{"compound": "Si dangling bond (three C back bonds) near the interface of SiO2 with the polar faces of 4H-SiC", "system": "0.8 Å into the 4H-SiC from interface 1, the Si face, (0001), of 4H-SiC against SiO2, total charge 0, reaction: among the atoms of Si-H + H2S, a step that breaks Si-H and S-H and forms Si-H, Si-S and O-H", "method": "RPBE", "remark": "one path at one site in one model; not checked against measurements", "energy difference between final and initial states, E_f − Ei [eV]": 0.77}
{"compound": "a regular Si-N bond near the interface of Si3N4 on the polar faces of Al0.25Ga0.75N", "system": "1.1 Å into the amorphous Si3N4 from interface 2, the N face, (000-1), of Al0.25Ga0.75N against Si3N4, total charge 0, reaction: Si-N + H2O → Si-OH + H-N", "method": "r2SCAN+rVV10", "remark": "one path at one site in one model; the bonds that change differ from those named; an end point may not be fully relaxed; may include a change elsewhere in the stack; the path dips below its end; not checked against measurements", "energy difference between final and initial states, E_f − Ei [eV]": -0.04}
{"compound": "near-interface Si dangling bond with three Si back-bonds at HfSiO4/Si(001)", "system": "0.5 Å into the Si from interface 2, the lower (001) face of Si against HfSiO4, total charge 0, reaction: Si• + HCl → Si-Cl + H", "method": "RPBE", "remark": "one path at one site in one model; the released atom ends up bonded, not free; not checked against measurements", "energy difference between final and initial states, E_f − Ei [eV]": -1.16}
{"compound": "normal As-As bond close to the interface between Al2O3 and the As-terminated In0.5Ga0.5As(001) surface", "system": "1.2 Å into the In0.5Ga0.5As from interface 1, the upper As-terminated (001) face of In0.5Ga0.5As against Al2O3, total charge 0, reaction: among the atoms of As-As + NH3, a step that breaks As-Al, O-Al and N-H and forms As-H", "method": "HSE", "remark": "one path at one site in one model; the reactants have a lower arrangement; the products have a lower arrangement; not checked against measurements", "energy difference between final and initial states, E_f − Ei [eV]": 0.24}
{"compound": "•Si≡O3 defect near the interface of SiO2 on Si-strained Si0.75Ge0.25(001)", "system": "3.6 Å into the amorphous SiO2 from interface 2, total charge 0, reaction: Si-H + NH3 → Si-NH2 + H2", "method": "HSE", "remark": "one path at one site in one model; an end point may not be fully relaxed; the reactants have a lower arrangement; the products have a lower arrangement; not checked against measurements", "energy difference between final and initial states, E_f − Ei [eV]": -0.24}